Simulation summary

compound, system, theory, remark, result
isolated slab with 8 metal-atom layers built from bulk P21/c ZrO2 in the (-101) orientation, bare, r2SCAN+rVV10, not checked against measurements, "cation layer 1–2 spacing (surface layer = 1, avg. of both sides) 1.738 Å; cation layer 2–3 spacing (surface layer = 1, avg. of both sides) 1.867 Å; cation layer 3–4 spacing (surface layer = 1, avg. of both sides) 2.006 Å; cation layer 4–5 spacing (surface layer = 1, avg. of both sides) 1.911 Å"
a free-standing (112) film of 8 cation layers cut from tetragonal (P42/nmc) HfO2, "indexed on a 3.6 × 3.6 × 5.2 Å cell, at +3% biaxial strain, bare", r2SCAN+rVV10, "not checked against measurements; the film left that phase as it relaxed, and what it became depends on the search", "cation layer 1–2 spacing (surface layer = 1, avg. of both sides) 2.355 Å; cation layer 2–3 spacing (surface layer = 1, avg. of both sides) 1.360 Å; cation layer 3–4 spacing (surface layer = 1, avg. of both sides) 2.366 Å; cation layer 4–5 spacing (surface layer = 1, avg. of both sides) 1.380 Å"
a free-standing (-111) film of 8 cation layers cut from monoclinic (P21/c) Hf0.5Zr0.5O2, "Hf and Zr in alternate planes, bare", r2SCAN+rVV10, not checked against measurements, interlayer separation Δz between cation planes 1 and 2 (plane 1 on the higher-vacuum-level side) 3.159 Å; interlayer separation Δz between cation planes 2 and 3 (plane 1 on the higher-vacuum-level side) 3.149 Å; interlayer separation Δz between cation planes 3 and 4 (plane 1 on the higher-vacuum-level side) 3.149 Å; interlayer separation Δz between cation planes 4 and 5 (plane 1 on the higher-vacuum-level side) 3.149 Å; interlayer separation Δz between cation planes 5 and 6 (plane 1 on the higher-vacuum-level side) 3.150 Å; interlayer separation Δz between cation planes 6 and 7 (plane 1 on the higher-vacuum-level side) 3.151 Å
a free-standing (010) film of 10 cation layers cut from β (C2/m) Ga2O3, "indexed on a 12.2 × 3.0 × 5.8 Å cell, with 3 HCl taken up on each face per 69 Å² cell", r2SCAN+rVV10, not checked against measurements; sensitive to the arrangement of H, interlayer separation Δz between cation planes 1 and 2 (plane 1 on the higher-vacuum-level side) 1.570 Å; interlayer separation Δz between cation planes 2 and 3 (plane 1 on the higher-vacuum-level side) 1.495 Å; interlayer separation Δz between cation planes 3 and 4 (plane 1 on the higher-vacuum-level side) 1.543 Å; interlayer separation Δz between cation planes 4 and 5 (plane 1 on the higher-vacuum-level side) 1.507 Å; interlayer separation Δz between cation planes 5 and 6 (plane 1 on the higher-vacuum-level side) 1.526 Å; interlayer separation Δz between cation planes 6 and 7 (plane 1 on the higher-vacuum-level side) 1.516 Å
a free-standing (101) film of 6 cation layers cut from rutile (P42/mnm) GeO2, bare, r2SCAN+rVV10, not checked against measurements, "cation layer 1–2 spacing (surface layer = 1, avg. of both sides) 2.407 Å; cation layer 2–3 spacing (surface layer = 1, avg. of both sides) 2.418 Å; cation layer 3–4 spacing (surface layer = 1, avg. of both sides) 2.405 Å"
a free-standing (100) film of 5 cation layers cut from rutile (P42/mnm) TiO2, bare, r2SCAN+rVV10, not checked against measurements, "cation layer 1–2 spacing (surface layer = 1, avg. of both sides) 2.240 Å; cation layer 2–3 spacing (surface layer = 1, avg. of both sides) 2.314 Å"
freestanding AlN thin film with (0001) orientation and 6 cation layers derived from the wurtzite structure (P63mc), "2×2 cell, with 1 × (N³⁻ added on the positive face and N³⁻ taken off on the negative face) per 33 Å² cell", r2SCAN+rVV10, not checked against measurements, interlayer separation Δz between cation planes 1 and 2 (plane 1 at the positive polar surface) 2.479 Å; interlayer separation Δz between cation planes 2 and 3 (plane 1 at the positive polar surface) 2.484 Å; interlayer separation Δz between cation planes 3 and 4 (plane 1 at the positive polar surface) 2.483 Å; interlayer separation Δz between cation planes 4 and 5 (plane 1 at the positive polar surface) 2.484 Å; interlayer separation Δz between cation planes 5 and 6 (plane 1 at the positive polar surface) 2.459 Å